First-principles data

Within r2SCAN, β-MoB₂ is found to have a phonon-limited resistivity at 300 K along the best direction in r2SCAN, with any correction for spin-orbit coupling of 6.47 μΩ cm. CdIn₅O₈ (cadmium indium oxide) [F4̄3m, no. 216] was studied in r2SCAN, where its phonon-limited resistivity at 300 K along the best direction in r2SCAN, with any correction for spin-orbit coupling equals 47.47 μΩ cm.